Computed values

Q: What does r²SCAN+rVV10 give for a RuAl(110) coating on Al₂O₃(100) (β-gallia structure) (remark: this method failed a lab check: a work of adhesion's change between two substrates)?
A: The work of separation (WoS) is 0.640 J/m^2, the work of adhesion (capped at twice the metal surface energy) is 0.636 J/m^2 and the wetting angle is 140 degrees.

Q: What does DFT (r2SCAN) give for HfTiFe₂Sb₂ in No. 115?
A: The density is 8.63 g/cm3, the E_hull (compound itself excluded from the hull) is 55 meV per atom, the atomization energy per atom is 4.59 eV/atom and the density of states at the Fermi energy is 0.39 per eV per atom.

Task: estimate the r²SCAN+rVV10 with HSE06 band edges result for Fm-3m AgCl(100) on I4/mmm Sr3Ti2O7(001).
Answer: VBO (AgCl relative to Sr₃Ti₂O₇) 0.559 eV and CBO (AgCl relative to Sr₃Ti₂O₇) -0.534 eV

Q: What does DFT (r2SCAN) give for NbW₉(11̄2) surface in No. 2?
A: The E_surf is 3.44 J/m^2.

Q: What does r²SCAN+rVV10 with HSE06 band edges give for the MoS₂(0001) (P6₃/mmc)/C(111) (Fd3̄m) interface?
A: The VBO (MoS₂ relative to C) is 1.15 eV and the CBO (MoS₂ relative to C) is -2.71 eV.

Task: estimate the r²SCAN+rVV10 result for MgO(100) (Fm3̄m) with a TiB₂(101̄1) (P6/mmm) overlayer, coincidence cell 2 (remark: this method failed a lab check: work of separation).
Answer: work of interfacial separation 1.09 J/m^2

Q: What does r²SCAN+rVV10 with HSE06 band edges give for Fm-3m NaI(110) on P-4m2 InGaSb2(112) [zincblende (110)], fit 3?
A: The VBO (NaI relative to InGaSb₂) is -2.37 eV and the CBO (NaI relative to InGaSb₂) is 1.99 eV.

Task: estimate the r²SCAN+rVV10 with HSE06 band edges result for the Co₂Si(101) (Pnma)/SnO₂(110) (P4₂/mnm) contact (remark: this method failed a lab check: a barrier's change between two metals on one substrate).
Answer: n-SBH -0.127 eV and p-SBH 2.98 eV